## beta-gallium oxide, complex formed by Ga-site Be and the Li interstitial, q = 0, 4-fold coordinated Ga site, host Ga–O bond lengths 1.84–1.87 Å
DFT (r2SCAN) results
remark: such values missed their lab check
initial-state O 1s binding-energy shift from the perfect crystal (one atom 4.6 Å from the defect's centre): -0.20 eV

## monoclinic ZrO2 (space group P21/c), C on O's site next to Ti on Zr's site, charge -2, on the O site with 4 Zr at 2.15 to 2.27 Å
DFT (r2SCAN) results
remark: such values missed their lab check
initial-state O 1s binding-energy shift from the perfect crystal (one atom 3.2 Å from the defect's centre, the lower in value of 2 sorts there): -0.74 eV
initial-state O 1s binding-energy shift from the perfect crystal (one atom 3.2 Å from the defect's centre, the higher in value of 2 sorts there): -0.68 eV
initial-state O 1s binding-energy shift from the perfect crystal (one atom 3.4 Å from the defect's centre): -0.32 eV
initial-state O 1s binding-energy shift from the perfect crystal (one atom 3.5 Å from the defect's centre): -0.39 eV

## rhombohedral lanthanum aluminate, complex formed by Al-site Mg and O-site N, in the q = +2 charge state
DFT (r2SCAN) results
remark: such values missed their lab check
initial-state O 1s binding-energy shift from the perfect crystal (one atom 3.1 Å from the defect's centre): 0.75 eV
initial-state O 1s binding-energy shift from the perfect crystal (one atom 3.2 Å from the defect's centre): 0.62 eV
initial-state O 1s binding-energy shift from the perfect crystal (one atom 3.4 Å from the defect's centre): 0.13 eV
initial-state O 1s binding-energy shift from the perfect crystal (one atom 3.6 Å from the defect's centre): -0.05 eV
initial-state O 1s binding-energy shift from the perfect crystal (one atom 4.2 Å from the defect's centre): 0.72 eV
initial-state O 1s binding-energy shift from the perfect crystal (one atom 4.7 Å from the defect's centre): 0.42 eV

## monoclinic HfO2 (space group P21/c), Nb on Hf's site next to Sr on Hf's site, charge -1
DFT (r2SCAN) results
remark: such values missed their lab check
initial-state O 1s binding-energy shift from the perfect crystal (one atom 1.3 Å from the defect's centre): -0.07 eV
initial-state O 1s binding-energy shift from the perfect crystal (one atom 1.4 Å from the defect's centre): 0.28 eV
initial-state O 1s binding-energy shift from the perfect crystal (one atom 2.4 Å from the defect's centre): 0.40 eV
initial-state O 1s binding-energy shift from the perfect crystal (one atom 2.7 Å from the defect's centre, the lower in value of 2 sorts there): -0.91 eV
initial-state O 1s binding-energy shift from the perfect crystal (one atom 2.7 Å from the defect's centre, the higher in value of 2 sorts there): -0.18 eV
initial-state O 1s binding-energy shift from the perfect crystal (one atom 2.8 Å from the defect's centre): -0.49 eV

## cubic Y2O3 (space group Ia-3), Si on Y's site next to Si on Y's site, charge +2, on the Y site with 6 O at 2.25 to 2.33 Å
DFT (r2SCAN) results
remark: such values missed their lab check
initial-state O 1s binding-energy shift from the perfect crystal (one atom 3.5 Å from the defect's centre, the 2nd highest in value of 3 sorts there): 1.06 eV
initial-state O 1s binding-energy shift from the perfect crystal (one atom 3.5 Å from the defect's centre, the highest in value of 3 sorts there): 1.12 eV
initial-state O 1s binding-energy shift from the perfect crystal (one atom 4.7 Å from the defect's centre): -0.20 eV

## alpha-Al2O3 (space group R-3c), Ga on Al's site next to La on Al's site, charge -2
DFT (r2SCAN) results
remark: such values missed their lab check
initial-state O 1s binding-energy shift from the perfect crystal (one atom 3.0 Å from the defect's centre): -1.68 eV
initial-state O 1s binding-energy shift from the perfect crystal (one atom 3.1 Å from the defect's centre): -1.27 eV
initial-state O 1s binding-energy shift from the perfect crystal (one atom 3.3 Å from the defect's centre): -0.38 eV
initial-state O 1s binding-energy shift from the perfect crystal (one atom 3.5 Å from the defect's centre, the lower in value of 2 sorts there): -1.50 eV
initial-state O 1s binding-energy shift from the perfect crystal (one atom 3.5 Å from the defect's centre, the higher in value of 2 sorts there): -0.99 eV
initial-state O 1s binding-energy shift from the perfect crystal (one atom 3.7 Å from the defect's centre): -1.13 eV

## hexagonal La2O3 (space group P-3m1), Y on La's site next to a vacancy of O, charge -2, on the O site with 6 La at 2.73 Å
DFT (r2SCAN) results
remark: such values missed their lab check
initial-state O 1s binding-energy shift from the perfect crystal (one atom 2.3 Å from the defect's centre, the lower in value of 2 sorts there): -0.24 eV
initial-state O 1s binding-energy shift from the perfect crystal (one atom 2.3 Å from the defect's centre, the higher in value of 2 sorts there): -0.17 eV
initial-state O 1s binding-energy shift from the perfect crystal (one atom 2.9 Å from the defect's centre): -0.11 eV
initial-state O 1s binding-energy shift from the perfect crystal (mean over 3 atoms 3.3 Å from the defect's centre): -0.23 eV
initial-state O 1s binding-energy shift from the perfect crystal (one atom 3.6 Å from the defect's centre): -0.20 eV
initial-state O 1s binding-energy shift from the perfect crystal (one atom 3.7 Å from the defect's centre): -0.16 eV

## periclase (magnesium oxide), Mg-site Ag, in the q = -1 charge state
DFT (r2SCAN) results
remark: such values missed their lab check
initial-state O 1s binding-energy shift from the perfect crystal (mean over 6 atoms 2.3 Å from the defect's centre): -0.71 eV